Simulation summary

## S-doped (10-13)[1-210] symmetric tilt GB in hcp Ru, replacing the most tightly squeezed ruthenium atom, one solute atom for every 0.67 nm²
r²SCAN results
remark: this method missed its lab check
energy change on moving the solute from a substitutional site in bulk Ru to the segregation site: -0.59 eV